compound & symmetry & theory & K_0 [GPa] \\
\hline
Rh₄AgGa₅ & P4/mmm, No. 123 & r2SCAN meta-GGA & 161 \\
La2Ir3InGa4 & P-4m2 & r2SCAN meta-GGA & 123 \\
La₂MnFe₂ & C2/m, No. 12 & r2SCAN meta-GGA & 50 \\
C₂₀H₁₀La₂O₁₈ & P1̄, No. 2 & r²SCAN+rVV10 & 46 \\
YPdSn & P6̄2m, No. 189 & r2SCAN meta-GGA & 98 \\
ScNbCo₂Sb₂ & Pmn2₁, No. 31 & r2SCAN meta-GGA & 142 \\
La₃Al₂Sn₂ & Immm, No. 71 & r2SCAN meta-GGA & 60 \\
Nb4SnGeB2 & P-6m2 & r2SCAN meta-GGA & 174 \\
Fe₂CoNi₃ & Cmmm, No. 65 & r2SCAN meta-GGA & 202 \\
Ti₄GaAl₅ & P4/m, No. 83 & r2SCAN meta-GGA & 120 \\
SrAuCrTe₃ & P2₁/m, No. 11 & r²SCAN+rVV10 & 43 \\
KLuP₂O₇ & P2₁/c, No. 14 & r2SCAN meta-GGA & 37 \\
La₃TiAs₅ & P6₃/mcm, No. 193 & r2SCAN meta-GGA & 73 \\
SrRh₆GeAs₃ & P6̄m2, No. 187 & r2SCAN meta-GGA & 180 \\
Mg₂TiTa₂N₆ & C2/m, No. 12 & r2SCAN meta-GGA & 184 \\
Ti₈RhPd₃ & P4/mmm, No. 123 & r2SCAN meta-GGA & 157 \\